We ran hybrid DFT (HSE06) on holes in NdSb (Fm-3m) and found that its Seebeck coefficient (1e+18 cm⁻³ doping, 300 K) is -3 μV/K, its Seebeck coefficient (1e+19 cm⁻³ doping, 300 K) is -3 μV/K, its Seebeck coefficient (1e+20 cm⁻³ doping, 300 K) is -3 μV/K and its Seebeck coefficient (1e+21 cm⁻³ doping, 300 K) is 7 μV/K.
When Ru$_7$W (P$\bar{6}$m2) (600 K) is calculated with DFT (r2SCAN) (remark: metallic, and in good metals electrons carry most of the heat; by r2SCAN, their part is 51 W/(m K) at 300 K; the lattice part leaves out scattering by electrons, so may be too high), the a-axis lattice thermal conductivity is 8.7 W/(m K), the lattice thermal conductivity along [010] is 8.7 W/(m K) and the κ$_L$,c is 11 W/(m K).
When CB electrons in BiCaO$_3$ (P2$_1$/c) is calculated with HSE06 + spin-orbit coupling, the Seebeck coefficient (1e+18 cm⁻³ doping, 600 K) is -545 μV/K, the Seebeck coefficient (1e+19 cm⁻³ doping, 600 K) is -350 μV/K, the Seebeck coefficient (1e+20 cm⁻³ doping, 600 K) is -183 μV/K and the Seebeck coefficient (1e+21 cm⁻³ doping, 600 K) is -85 μV/K.
When NdO$_8$RbW$_2$ (C2/c) is calculated with DFT (r2SCAN), the root-mean-square displacement of tungsten atoms along a at 298 K is 0.068 angstrom, the r.m.s. amplitude of vibration of tungsten parallel to the b axis at 298 K is 0.066 angstrom, the root mean square atomic displacement (W, ∥ c, 298 K) is 0.069 angstrom, the root-mean-square displacement of oxygen atoms along a at 298 K is 0.093 angstrom, the r.m.s. amplitude of vibration of oxygen parallel to the b axis at 298 K is 0.090 angstrom and the root mean square atomic displacement (O, ∥ c, 298 K) is 0.093 angstrom.